DFT results

According to hybrid DFT (HSE06), Al₅RhTa in No. 123 has a density of states within about 0.2 eV of the Fermi level of 0.315 states/eV per atom.
At the DFT (LDA) level, ZnNiZrSi₂ in No. 119 shows a density of states within about 0.2 eV of the Fermi level of 0.253 states/eV per atom.
According to DFT (PBEsol), Cd4HgO5 in C2/m (remark: doubtful: the average over energy may be far from the value at the Fermi level itself, and can even change the other way) has a density of states within about 0.2 eV of the Fermi level of 0.294 states/eV per atom.
According to DFT (r2SCAN), CuMo₄Ti₅ in No. 123 has a density of states within about 0.2 eV of the Fermi level of 1.291 states/eV per atom.
According to GFN1-xTB (tight binding), Ge₂Si₂C in No. 44 (P = 12 GPa) has a density of states within about 0.2 eV of the Fermi level of 0.114 states/eV per atom.
At the rev-vdW-DF2+SOC level, Ag₃Pt₂ in No. 139 shows a density of states within about 0.2 eV of the Fermi level of 0.529 states/eV per atom.
According to DFT (PBEsol), V₅Ge in No. 189 (using the Ti₅Ge cell parameters) has a density of states within about 0.2 eV of the Fermi level of 1.649 states/eV per atom.
At the DFT (PBEsol) level, Mo₂NbTiO₆ in No. 146 (P = 5 GPa) shows a density of states within about 0.2 eV of the Fermi level of 0.693 states/eV per atom, a spin polarisation near the Fermi level of -6.67 % and a largest spin moment on one atom of 0.211 μB.